formula	space group	functional	remark	energy of mixing ΔE_mix (reference states: InGaSSe and InAlSSe, both in space group P3m1) [meV/atom]
In3Al2GaS3Se3	Cm	optB88-vdW	doubtful: it includes the strain energy of another functional's geometry	-3.746